Simulation summary

Calculations on O on the N site (ON) in Hf2ON2 (No. 1) (on the 1a site, fractional coordinates 0.98, 0.2, 0.92) with DFT-HSE06 (remark: further charges may be stable) yield a transition level above valence band (+1/0) of 3.15 eV and a transition level below conduction band (+1/0) of 0.01 eV.
Calculations on an In substitutional complexed with an In substitutional (InSi–InSi) in diamond cubic silicon (No. 227) with DFT-HSE06 yield a net spin moment (charge 0) of 0 μB and a net spin moment (charge -1) of 1 μB.
With DFT-r2SCAN, we obtain for the (001) CaInAlS4 surface (No. 63) (terminated by half a plane of Ca, with S beneath) an outer atoms move out from slab middle (Ca) of -0.31 Å.
Calculations on the (001) beta-bismuth niobate surface (O-terminated, with Bi beneath) with DFT-r2SCAN yield a computed gap at face of 3.05 eV.
Calculations on interstitial H (H_i) in Sr3P6O6N8 (No. 147) with DFT-HSE06 yield a transition level above valence band (+1/-1) of 2.90 eV and a transition level below conduction band (+1/-1) of 3.11 eV.
Calculations on a (110)-oriented surface of calcium tantalum oxynitride (CaTaO2N) (No. 26) (O-terminated, with Ta, O and Ca2ON beneath) with DFT-r2SCAN yield a tensile surface stress averaged over directions of 0.0 N/m.
With DFT-r2SCAN, we obtain for Ba3In4O9 (No. 155) a nearest neighbours (In–O) of 2.13 Å and a nearest neighbours (Ba–O) of 2.72 Å.
With DFT-r2SCAN, we obtain for the (100) half-Heusler ScNiSb surface (ScSb-terminated, with Ni beneath) a work function of 3.41 eV.